Within MACE-MPA-0 (machine-learned potential), In₂HfCl₂Br₄ (C2/m, #12) is found to have a volume of 34.9 Å³ per atom.